Calculated properties

transition-state theory on rev-vdW-DF2//r2SCAN+rVV10 run on Si(111) with one H on each top Si atom, etch step (*Si)3SiF + HF(g) + HF(g) → (*Si)2SiF2 + *SiH + HF(g) (HF breaking the Si-Si back bond, with a second HF as the proton's relay), A = 1.15 nm² per surface cell (remark: r2SCAN+rVV10 missed its lab check on barriers) finished: log10(k/s⁻¹) from the adsorbed state at 25 °C = -15.9, log10(k/s⁻¹) from the adsorbed state at 250 °C = -3.7, log10(k/s⁻¹) from the adsorbed state at 600 °C = 2.7
transition-state theory on HSE06-D3(BJ)//r2SCAN+rVV10 run on amorphous InGaZnO4 surface with an OH density of 6.9 nm⁻², reaction O-AlMe2* + H2O → O-AlMe(OH)* + CH4 (co-reactant's ligand exchange; following O-H* + AlMe3 → O-AlMe2* + CH4; the grafted Al is bonded to one O and one OH of the surface), lateral cell area of 1.16 nm² (remark: r2SCAN+rVV10 missed its lab check on barriers; one patch of a glass that a learned potential made; other bonds change too; the barrier may be largely the molecule's release from another site) finished: log10(k/s⁻¹) from the adsorbed state at 300 °C = 5.2, log10(k/s⁻¹) from the adsorbed state at 400 °C = 6.3
transition-state theory on rev-vdW-DF2//r2SCAN+rVV10 run on otherwise H-covered GaN(0001), with one Al atom in the nearest like top site that isn't bonded to the site, reaction CH3* + H* → CH4(g) (recombinative desorption) at two neighbouring top atoms (Ga-CH3 and Ga-H), H on three top atoms in four, 1.05 nm² cell (remark: r2SCAN+rVV10 missed its lab check on barriers) finished: common logarithm of the reaction rate constant over the barrier (s⁻¹) at T = 700 °C = 1.2, common logarithm of the reaction rate constant over the barrier (s⁻¹) at T = 900 °C = 3.2, common logarithm of the reaction rate constant over the barrier (s⁻¹) at T = 1100 °C = 4.7
transition-state theory on HSE06-D3(BJ)//r2SCAN+rVV10 run on α-quartz SiO2(0001) with a geminal silanol density of 9.7 nm⁻², etch step (*O)2SiF(OH) + HF(g) + NH3(g) → (*O)2SiF2 + H2O(g) + NH3(g) (HF replacing OH, with NH3 as the proton's relay), 1.44 nm² slab model (remark: r2SCAN+rVV10 missed its lab check on barriers; a higher saddle may lie on the way; a lower adsorbed state, with the proton already passed, may exist; a proton is already shared or passed in the adsorbed state; the products lie above the transition state; the saddle covers only a later part of the step; the saddle may be that of another motion) finished: log10(k/s⁻¹) for barrier crossing from the adsorbed state at 25 °C = 2.6, log10(k/s⁻¹) for barrier crossing from the adsorbed state at 250 °C = 7.6, log10(k/s⁻¹) for barrier crossing from the adsorbed state at 600 °C = 10.3
transition-state theory on HSE06-D3(BJ)//r2SCAN+rVV10 run on H-passivated Si0.75Ge0.25(001)-(2×1) strained to the Si lattice constant (−1.0%), reaction H* + H* → H2(g) (recombinative desorption) at the two atoms of one dimer (Si-H and Ge-H), lateral cell area of 2.36 nm² (remark: r2SCAN+rVV10 missed its lab check on barriers; a higher saddle may lie on the way; one random arrangement of the alloy; other bonds change too; the surface rearranged as it relaxed) finished: common logarithm of the reaction rate constant over the barrier (s⁻¹) at T = 400 °C = -3.0, common logarithm of the reaction rate constant over the barrier (s⁻¹) at T = 600 °C = 0.8, common logarithm of the reaction rate constant over the barrier (s⁻¹) at T = 800 °C = 3.2, common logarithm of the reaction rate constant over the barrier (s⁻¹) at T = 1000 °C = 4.8
transition-state theory on r2SCAN+rVV10 run on chlorine-covered silicon (001) 2×1 surface, reaction SiCl2(g) + Cl* → SiCl3* (insertion in a surface bond) at a surface Ge atom next to Si, lateral cell area of 2.36 nm² (remark: not checked against measurements) finished: log10(k/s⁻¹) from the adsorbed state at 800 °C = 10.8
transition-state theory on r2SCAN+rVV10 run on hydrogen-passivated germanium (110) surface outside the reaction site, reaction H2Se(g) → SeH* + H* (dissociative adsorption) at two bonded surface atoms (bare Ge and bare Ge), lateral cell area of 1.36 nm² (remark: this method missed its lab check on barriers) finished: log10(k/s⁻¹) from the adsorbed state at 300 °C = 11.2, log10(k/s⁻¹) from the adsorbed state at 400 °C = 11.4, log10(k/s⁻¹) from the adsorbed state at 500 °C = 11.5
transition-state theory on r2SCAN+rVV10 run on H-terminated 4H-SiC(000-1) with bilayer steps, reaction H* + H* → H2(g) (recombinative desorption) at an atom of a step's edge and a top atom bonded to it (Si-H and C-H), lateral cell area of 2.62 nm² (remark: this method missed its lab check on barriers) finished: common logarithm of the reaction rate constant over the barrier (s⁻¹) at T = 1100 °C = 1.5, common logarithm of the reaction rate constant over the barrier (s⁻¹) at T = 1350 °C = 3.4, common logarithm of the reaction rate constant over the barrier (s⁻¹) at T = 1600 °C = 4.8
transition-state theory on HSE06-D3(BJ)//r2SCAN+rVV10 run on otherwise clean GaAs(001)-β2(2×4), reaction CH3* + H* → CH4(g) (recombinative desorption) at a threefold atom at the trench's edge and the dimer atom that it bears (Ga-CH3 and As-H), 2.55 nm² cell (remark: r2SCAN+rVV10 missed its lab check on barriers; a higher saddle may lie on the way; the surface rearranged as it relaxed) finished: common logarithm of the reaction rate constant over the barrier (s⁻¹) at T = 400 °C = -0.1, common logarithm of the reaction rate constant over the barrier (s⁻¹) at T = 550 °C = 2.4, common logarithm of the reaction rate constant over the barrier (s⁻¹) at T = 700 °C = 4.1
transition-state theory on HSE06-D3(BJ)//r2SCAN+rVV10 run on LaF3(0001) slab, ligand transfer F* + HCl → Cl* + HF, which hands Cl to a top La atom (originally bonded to 9 F), A = 1.33 nm² per surface cell (remark: r2SCAN+rVV10 missed its lab check on barriers; the products lie above the transition state) finished: log10(k/s⁻¹) from the adsorbed state at 150 °C = 10.3, log10(k/s⁻¹) from the adsorbed state at 250 °C = 10.7, log10(k/s⁻¹) from the adsorbed state at 350 °C = 10.9
transition-state theory on ωB97M-V//r2SCAN+rVV10 run on α-phase Al2O3(0001) surface after hydroxylation, with an areal density of bridging OH of 15.3 nm⁻², reaction O-H* + Hf(MeCp)2Me(OMe) → O-Hf(MeCp)2(OMe)* + CH4 (first ligand exchange), lateral cell area of 1.37 nm² (remark: r2SCAN+rVV10 missed its lab check on barriers) finished: log10(k/s⁻¹) from the adsorbed state at 100 °C = -11.4, log10(k/s⁻¹) from the adsorbed state at 200 °C = -6.2, log10(k/s⁻¹) from the adsorbed state at 300 °C = -2.8, log10(k/s⁻¹) from the adsorbed state at 400 °C = -0.5
transition-state theory on HSE06-D3(BJ)//r2SCAN+rVV10 run on clean Si(001)-(2×1), reaction Si2H6(g) → Si2H5* + H* (dissociative adsorption; Si2H5 goes to the Ga atom and H to the Si atom) at the two atoms of one dimer (bare Si and bare Ga), lateral cell area of 2.36 nm² (remark: r2SCAN+rVV10 missed its lab check on barriers; its electronic state is in doubt; one fragment hasn't reached its own site) finished: log10(k/s⁻¹) from the adsorbed state at 800 °C = 9.8, log10(k/s⁻¹) from the adsorbed state at 1000 °C = 10.1
transition-state theory on ωB97M-V//r2SCAN+rVV10 run on hydrogen-covered silicon (001)-2×1 surface with a single arsenic atom in the nearest like top-layer site without a bond to the reaction site, reaction H* + H* → H2(g) (recombinative desorption) at neighbouring atoms of two dimers in one row (Si-H and Si-H), As with no H attached, in-plane cell area 2.36 nm2 (remark: r2SCAN+rVV10 missed its lab check on barriers) finished: common logarithm of the reaction rate constant over the barrier (s⁻¹) at T = 400 °C = -7.0, common logarithm of the reaction rate constant over the barrier (s⁻¹) at T = 600 °C = -2.2, common logarithm of the reaction rate constant over the barrier (s⁻¹) at T = 800 °C = 0.9, common logarithm of the reaction rate constant over the barrier (s⁻¹) at T = 1000 °C = 3.0
transition-state theory on r2SCAN+rVV10 run on bare amorphous HfO2, ligand transfer O* + NbF5 → O-NbF4* + F*, which hands F to a top Hf atom (originally bonded to 5 O), 1.19 nm² cell (remark: not checked against measurements; a higher saddle may lie on the way; a ligand has nearly transferred in the adsorbed state; one patch of a glass that a learned potential made) finished: log10(k/s⁻¹) from the adsorbed state at 150 °C = 9.8, log10(k/s⁻¹) from the adsorbed state at 250 °C = 10.3, log10(k/s⁻¹) from the adsorbed state at 350 °C = 10.7
transition-state theory on HSE06-D3(BJ)//r2SCAN+rVV10 run on AlN(0001) surface with three quarters of its outermost Al atoms capped by OH and the remainder by H2O, etch step *Al + *OH + HF(g) + H2O(g) → *Al-F + H2O(g) + H2O(g) (HF turning OH into H2O, with H2O as the proton's relay), 1.00 nm² slab model (remark: not checked against measurements; a lower path may exist; other bonds change too; the polar slab has an unscreened field; the products lie above the transition state; the surface is metastable, as it has a lower form) finished: log10 of the rate constant of crossing the barrier in s⁻¹ (from an intermediate, 25 °C) = 0.6, log10 of the rate constant of crossing the barrier in s⁻¹ (from an intermediate, 250 °C) = 6.1, log10 of the rate constant of crossing the barrier in s⁻¹ (from an intermediate, 600 °C) = 9.0